Computed values

Compound	Symmetry	System	Theory	Remark	Ionization potential (IP) [eV]
MgCN$_{2}$(110) slab	I-42d, #122	9.5-Å-thick slab	r2SCAN	doubtful: the cells may differ in a second way, such as a distortion that only some of them made, so their differences needn't come from the stated change	6.51